Computed values

crystal; space group; system; theory; remark; highest optical phonon frequency at Γ [1/cm]
C₁₀H₈I₂N₂Pt; C2/c, #15; -; PET-MAD-S 1.6+D3(BJ) (machine-learned potential); without LO-TO splitting; 3214
Ca2HfTiO6; I4/m; -; SevenNet-0 (machine-learned potential); without LO-TO splitting; 806
Cs2CaZn2S4; C2/m; -; DFT (PBEsol); without LO-TO splitting; 318
Ca₃MgTe₄O₁₆; C2, #5; -; MACE-MPA-0 (machine-learned potential); without LO-TO splitting; 749
LaCoIr; Imma, #74; at 10 GPa; DFT (PBEsol); without LO-TO splitting; 256
Ta₅Nb₃; P4/mmm, #123; -; SevenNet-l3i5 (machine-learned potential); without LO-TO splitting; 170
Nb₆FeAl₂; P6̄2m, #189; -; PET-OMat-S (machine-learned potential); without LO-TO splitting; 356
Ba₂GaO₃Br; P4/nmm, #129; -; MACE-MPA-0 (machine-learned potential); without LO-TO splitting; 560